Computed values

When Ca5Ga2As6 (Pbam) is calculated with PBEsol (remark: doubtful: it includes the strain energy of another functional's geometry), the formation energy per atom is -0.92 eV atom⁻¹.
When Zn₂VO₄ (Imma) is calculated with PBE+U, the formation energy per atom is -2.06 eV atom⁻¹.
We ran r²SCAN on Pb₂ZrHfO₆ (Fm3̄m) and found that its formation energy per atom is -2.77 eV atom⁻¹.
When Sn₃Ge₄Te₇ (C2/m) is calculated with PET-MAD-S 1.6 (machine-learned potential), the formation energy per atom is -0.12 eV atom⁻¹.
When Al₂PAs (R3m) is calculated with PBE+D3(BJ) (remark: doubtful: it includes the strain energy of another functional's geometry), the formation energy per atom is -0.49 eV atom⁻¹.
When Ge₂ScGaTe₅ (R3m) is calculated with PET-OMat-S (machine-learned potential) (remark: doubtful: it includes the strain energy of another functional's geometry), the formation energy per atom is -0.42 eV atom⁻¹.
When cubic ZrO2 (Fm-3m) is calculated with PBEsol, the formation energy per atom is -3.52 eV atom⁻¹. When ZrO2 (baddeleyite, P21/c) is measured, the formation enthalpy is -3.7916 eV/atom (298 K).
When ScIn₂BN₄ (P3m1) is calculated with PET-MAD-S 1.6 (machine-learned potential), the formation energy per atom is -0.38 eV atom⁻¹.
When tetragonal PbTiO3 (P4mm) is calculated with revPBE, the formation energy per atom is -2.16 eV atom⁻¹. In experiments on it, the formation enthalpy is -1198.7 kJ/mol (macedonite, 298.15 K).
We ran optB86b-vdW on Os₄Cd₃Si₃ (C2/m) (remark: doubtful: it includes the strain energy of another functional's geometry) and found that its formation energy per atom is 0.11 eV atom⁻¹.
We ran PBE on Ga₅AlAs₆ (R3) and found that its formation energy per atom is -0.36 eV atom⁻¹.
We ran PBEsol on ZrNi₆Ge₃Si₃ (P6̄m2) and found that its formation energy per atom is -0.52 eV atom⁻¹.